DFT results

When InRh₂NiC (space group No. 123) is calculated with GGA-PBEsol (remark: without LO-TO splitting), the highest zone-center phonon frequency is 463 cm-1.
We ran LDA (VWN) on VSnS2Se2 (space group P-3m1) (+2% biaxial strain in the (0001) plane) and found that its calculated band gap is 0.0 eV.
We ran PET-MAD-S 1.6 (machine-learned potential) on PbMg₂ZnSeTe₃ (space group No. 38) and found that its lowest optical phonon at the zone centre (negative if imaginary) is 44.39 cm⁻¹.
When BeAg2I2Br2 (space group Fmm2) is calculated with rSCAN (remark: doubtful: it includes the strain energy of another functional's geometry), the formation energy is -0.7 eV/atom.
We ran LDA on ordered Ge₀.₁₂₅Si₀.₈₇₅ (space group No. 35) and found that its volume is 21 Å³/atom.
We ran r²SCAN on Na2CdBr4 (space group Cmmm) and found that its volume is 29 Å³/atom.
We ran LDA on HgHBr (space group P1) (on the lattice of HgHI) and found that its calculated smallest direct gap is 1.144 eV.
We ran PET-MAD-S 1.6 (machine-learned potential) on Hf₃Rh₆Zn₂Ga (space group No. 71) and found that its volume is 15 Å³/atom.
We ran GGA-PBEsol on ScPdCuGe₂ (space group No. 119) (-2.4% biaxial strain in the (001) plane) (remark: without LO-TO splitting) and found that its highest zone-center phonon frequency is 309 cm-1.
We ran MS-B86bl on Ca₂RhNiGe₂ (space group No. 115) (remark: doubtful: it relaxed to a cell whose proportions differ from the given one's by over 8%) and found that its density of states within about 0.2 eV of the Fermi level is 0.717 states/eV per atom.
When TaW₂B₆ (space group No. 166) (-1% uniaxial strain along [11-20]) is calculated with r²SCAN+SOC, the density of states within about 0.2 eV of the Fermi level is 0.288 states/eV per atom, the energy relative to the unstrained cell is 1.380 meV/atom and the uniaxial stress, positive in tension is -5.038 GPa.
When AlNbO₄ (space group No. 216) is calculated with HSE, the calculated band gap is 6.6 eV.
When YAlO3 (space group Imma) (-1% uniaxial strain along [100]) is calculated with HSE, the calculated smallest direct gap is 6.007 eV.
When AuZnGe (space group No. 216) is calculated with GGA-PBEsol, the formation energy is -0.1 eV/atom.
When MoO₂I₂ (space group No. 15) (at 6 GPa) is calculated with r²SCAN+rVV10, the volume is 22 Å³/atom.
We ran PET-OMAD-S+D3(BJ) (machine-learned potential) on ZrSiC₂ (space group No. 186) and found that its shear modulus (Hill average) is 55.51 GPa, its Young's modulus (Hill average) is 150.0 GPa, its elastic constant C11 is 282.3 GPa, its elastic constant C12 is 91.52 GPa, its elastic constant C13 is 124.1 GPa and its elastic constant C33 is 264.3 GPa.